Calculated properties

compound; symmetry; theory; remark; result
Al3Fe4; I4/mmm; r²SCAN; -; "second-order elastic constant C11 188 GPa; second-order elastic constant C12 134 GPa; second-order elastic constant C13 101 GPa; second-order elastic constant C33 228 GPa; second-order elastic constant C44 118 GPa; second-order elastic constant C66 112 GPa"
GaRh4Sc5; P4/mmm; r²SCAN; -; "imaginary dielectric function ε2 (interband only) at 3 eV 8.6; imaginary dielectric function ε2 (interband only) at 5 eV 12"
SrGaGe; P-6m2; r²SCAN; -; "PDOS(EF) of strontium 4d orbitals per eV per atom of Sr 0.47; PDOS(EF) of gallium 4s orbitals per eV per atom of Ga 0.052; PDOS(EF) of gallium 4p orbitals per eV per atom of Ga 0.26; PDOS(EF) of germanium 4s orbitals per eV per atom of Ge 0.044; PDOS(EF) of germanium 4p orbitals per eV per atom of Ge 0.17"
Zn8Au2Co; Immm; r²SCAN; -; volume per atom 14.6 Å³ per atom
PdHoAs; Pnma; r²SCAN; -; "mean net atomic charge of Ho from Bader analysis 1.64 e; mean net atomic charge of Pd from Bader analysis -0.55 e; mean net atomic charge of As from Bader analysis -1.10 e"
BiSbS3; Pnma; r2SCAN+rVV10; -; "second-order elastic constant C44 2.0 GPa; second-order elastic constant C55 5.9 GPa; second-order elastic constant C66 24.1 GPa"
IrLi3H6; Pnma; r2SCAN shifted to the HSE06 gap; -; "optical absorption edge at 1 μm⁻¹ (direct transitions only) 4.61 eV; theoretical absorption edge offset above Eg 0.45 eV; optical absorption edge at 10 μm⁻¹ (direct transitions only) 5.33 eV; absorption coefficient at 589 nm from direct transitions 0.00 per μm; ideal solar cell efficiency for a 0.5 μm thick absorber with direct absorption only 0.0 %"
Sn3Sr2; Immm; r²SCAN; -; theoretical SOC-corrected band gap 0.00 eV
Gd2W2O9; P-1; r²SCAN; -; "second-order elastic constant C44 49.3 GPa; second-order elastic constant C55 60.1 GPa; second-order elastic constant C66 59.5 GPa; second-order elastic constant C14 0.8 GPa; second-order elastic constant C15 -14.5 GPa; second-order elastic constant C16 -1.0 GPa"
PtRhWV; Pmmm; r²SCAN; -; "Vzz(Rh) -1.74 ×10²¹ V/m²; rhodium electric field gradient (EFG) asymmetry parameter 0.43"
gamma-eucryptite (AlLiSiO4); Pc; r²SCAN; -; "dNN(Si–O) 1.62 Å; dNN(Al–O) 1.73 Å; dNN(Li–O) 1.94 Å"
NiTaSe5; Cmcm; r2SCAN+rVV10; -; "rigidity modulus 19.4 GPa; Young modulus 50.5 GPa; Poisson ratio (ν) 0.30; ρ 7.03 g cm⁻³; hydrostatic bulk modulus 32.7 GPa; universal elastic anisotropy index 7.8"
PaLuSr2O6; P2_1/c; r2SCAN shifted to the HSE06 gap; -; "optical absorption edge at 1 μm⁻¹ (direct transitions only) 6.07 eV; theoretical absorption edge offset above Eg 0.71 eV; optical absorption edge at 10 μm⁻¹ (direct transitions only) 6.37 eV; absorption coefficient at 589 nm from direct transitions 0.00 per μm; ideal solar cell efficiency for a 0.5 μm thick absorber with direct absorption only 0.0 %"
PdRb2I2Br4; I4/mmm; r2SCAN+rVV10; -; "number of electrons in occupied 4p states per Rb atom 6.0; band center ε_4p − E_VBM of occupied Rb states -10.18 eV; number of electrons in occupied 4d states per Pd atom 8.8; band center ε_4d − E_VBM of occupied Pd states -2.73 eV; number of electrons in occupied 5p states per I atom 5.1; band center ε_5p − E_VBM of occupied I states -1.79 eV"
Al3Cu2NiHfY2; Amm2; r²SCAN; -; "Vzz(Ni) -2.18 ×10²¹ V/m²; nickel electric field gradient (EFG) asymmetry parameter 0.44; unsigned quadrupole coupling constant (QCC) of Ni 8.52 MHz; highest zero-field quadrupole resonance frequency of the Ni nuclei 4.40 MHz; Vzz(Cu) 1.95 ×10²¹ V/m²; copper electric field gradient (EFG) asymmetry parameter 0.09"
BaRbAsSe4; P2_1/m; r2SCAN+rVV10 shifted to the HSE06 gap; -; "theoretical absorption edge offset above Eg 0.10 eV; optical absorption edge at 10 μm⁻¹ (direct transitions only) 2.68 eV; absorption coefficient at 589 nm from direct transitions 3.6 per μm; ideal solar cell efficiency for a 0.5 μm thick absorber with direct absorption only 23.9 %"
IrNi3Si2; Pmc2_1; r²SCAN; -; N(EF) 0.27 per eV per atom
Cu3Pd12Cr; P4/mmm; r²SCAN; -; "PDOS(EF) of chromium 3d orbitals per eV per atom of Cr 1.45; PDOS(EF) of palladium 4d orbitals per eV per atom of Pd 1.26; PDOS(EF) of copper 3d orbitals per eV per atom of Cu 0.17"
PdIr2Mg3La3; P-62m; r²SCAN; metallic, and in good metals electrons carry most of the heat; "bulk modulus divided by modulus of rigidity 2.72; speed of sound (longitudinal) 3.80 km s⁻¹; vt 1.89 km s⁻¹; vm 2.12 km s⁻¹; θ_Debye 222 K; κ_min 0.52 W/mK"
CdCl6; P-1; r2SCAN+rVV10; -; CBM effective mass 0.75 mₑ
NiSbTe3; C2/m; r2SCAN+rVV10; -; "dNN(Ni–Te) 2.58 Å; dNN(Sb–Te) 2.87 Å"
CaAsSe3; P1; r2SCAN+rVV10; -; "bulk modulus divided by modulus of rigidity 2.08; speed of sound (longitudinal) 3.07 km s⁻¹; vt 1.66 km s⁻¹; vm 1.85 km s⁻¹; θ_Debye 185 K; κ_min 0.40 W/mK"
Al2ZnCa8; C2/m; r²SCAN; -; "Vzz(Al) -1.39 ×10²¹ V/m²; aluminum electric field gradient (EFG) asymmetry parameter 0.65; unsigned quadrupole coupling constant (QCC) of Al 4.91 MHz; highest zero-field quadrupole resonance frequency of the Al nuclei 1.38 MHz"
Co2Rh3; C2/m; r²SCAN; -; "nearest-neighbour spacing d(Co–Co) 2.51 Å; dNN(Co–Rh) 2.54 Å"